Computed values

Task: estimate the MS-B86bl result for orthorhombic perovskite potassium metaniobate (biaxial ε_∥ = -0.8%, (010) plane).
Answer: theoretical band gap E_g 2.7 eV

Task: estimate the vdW-DF-cx result for HfTi2S6 (space group P-31m) (-1% biaxial strain in the (0001) plane).
Answer: theoretical band gap E_g 0.0 eV

Task: estimate the PBEsol+D3(BJ) result for Ga4SeS3 (space group Cm).
Answer: theoretical band gap E_g 1.2 eV

Task: estimate the HSE result for InGa2P3 (space group I-4m2) (+1.2% biaxial strain in the (001) plane).
Answer: theoretical band gap E_g 2.0 eV

Task: estimate the HSE result for β-moly disilicide (space group P6222) (biaxial ε_∥ = +1.2%, (10-10) plane).
Answer: theoretical band gap E_g 0.6 eV

Task: estimate the HSE result for ZrCuIn (space group P63mc).
Answer: theoretical band gap E_g 0.0 eV

Task: estimate the evGW@r²SCAN result for InGa2Sb3 (space group I-4m2).
Answer: theoretical band gap E_g 0.7 eV

Q: What does AM05 give for Fr3HCl2 (space group P-3m1)?
A: The theoretical band gap E_g is 2.7 eV.

Q: What does TASK give for AgAuAl2O4 (space group P-6m2) (under 2.5 GPa)?
A: The theoretical band gap E_g is 1.1 eV.

Q: What does GGA-PBEsol give for SnC (space group R3m)?
A: The theoretical band gap E_g is 0.8 eV.

Task: estimate the PBE0 result for Mg2Zn2SSe3 (space group P3m1).
Answer: theoretical band gap E_g 3.3 eV

Q: What does r²SCAN give for La2RhC (space group Immm)?
A: The theoretical band gap E_g is 0.0 eV.

In the lab, Mg0.5Zn0.5O (alloy) shows a band gap of 4.5 eV (film).
Task: estimate the r²SCAN0 result for MgZnO2 (space group P3m1).
Answer: theoretical band gap E_g 4.6 eV

Q: What does HSE03 give for MgGa2 (space group P6/mmm)?
A: The theoretical band gap E_g is 0.0 eV.

Q: What does HSE give for Nb2VAl3 (space group C2/m)?
A: The theoretical band gap E_g is 0.0 eV.

Q: What does r²SCANh give for Ag2HgGeS2Te2 (space group C2) ([010] axis strained by -4.5%, remaining dimensions unchanged)?
A: The theoretical band gap E_g is 0.9 eV.